crystal  symmetry  functional  remark  squared Drude plasma frequency (ħω_p)² along a [eV²]  ħ²ω_p² (Drude, E ∥ c) [eV²]
Ni2AuSn4 intermetallic  R-3m  PBEsol  not checked against measurements  41.0  18.7